In<sub>2</sub>BeSiN<sub>4</sub> in I-42m, No. 121 | hybrid DFT (HSE06) | hole mass (harmonic mean over directions): 0.481 m_e
Bi<sub>2</sub>BaO<sub>6</sub> in P-31m, No. 162 | vdW-DF (remark: doubtful) | hole mass (harmonic mean over directions): 4.103 m_e